Calculated properties

PET-OMAD-S (machine-learned potential) predicts that a (11-20) slab of S (elemental sulfur) [Pm-3m] (12.5 Å slab) has a specific surface energy of 0.28 J/m².
DFT-PBEsol gives delafossite CuRhO<sub>2</sub>(11-20) surface (4.6 Å slab) a specific surface energy of 1.45 J/m².
DFT (r2SCAN) predicts that the (010) surface of InAl2GaAs3Sb [Cm] (4.2 Å film) has a specific surface energy of 0.54 J/m².
MACE-MPA-0 (machine-learned potential) gives a (110) slab of IrO<sub>2</sub> (iridium(IV) oxide) [Pa-3] (6.9 Å slab) a specific surface energy of 1.81 J/m².
DFT-PBE gives the (111) surface of L12 MnNi3 [Pm-3m] (4.1 Å film) a specific surface energy of 1.99 J/m².
PET-OMAD-S (machine-learned potential) gives W<sub>2</sub>CO(11-20) surface [P3m1] (4.4 Å slab) a specific surface energy of 1.79 J/m².
MACE-MPA-0 (machine-learned potential) predicts that Cd<sub>2</sub>HgZn<sub>2</sub>S<sub>5</sub>(11-20) surface [R3m] (4.1 Å slab) has a specific surface energy of 0.21 J/m².
DFT (LDA) gives tetragonal moly disilicide(110) surface (9.1 Å slab) (remark: doubtful: it includes the strain energy of another functional's geometry) a specific surface energy of 2.49 J/m².
PET-OMAD-S (machine-learned potential) predicts that the (0001) surface of Ag [R-3m] (14.0 Å film) has a specific surface energy of 0.97 J/m². When Ag (Fm-3m) is measured, the mean surface energy is 1.14 J/m².
PET-OMat-S (machine-learned potential) predicts that TiPdGe(10-10) surface [P-62m] (3.8 Å slab) has a specific surface energy of 1.52 J/m².
DFT-PBE predicts that Li<sub>2</sub>ClI(11-20) surface [R-3m] (8.0 Å slab) has a specific surface energy of 0.07 J/m².
revPBE gives FeSi-type RuGe(001) surface (4.8 Å slab) (remark: doubtful: it includes the strain energy of another functional's geometry) a specific surface energy of 1.10 J/m².
DFT-PBE predicts that rock-salt lanthanum monoselenide(001) surface (12.2 Å slab) has a specific surface energy of 0.49 J/m².
SevenNet-l3i5 (machine-learned potential) gives Ti<sub>2</sub>NbCN<sub>2</sub>(001) surface [Immm] (4.6 Å slab) a specific surface energy of 2.16 J/m².
DFT (r2SCAN) predicts that the (100) surface of Mg3SSeTe [Imm2] (10.7 Å film) (remark: doubtful: it includes the strain energy of another functional's geometry) has a specific surface energy of 0.48 J/m².
DFT-PBE predicts that the (10-10) surface of hcp Ru [P63/mmc] (18.8 Å film) has a specific surface energy of 2.99 J/m².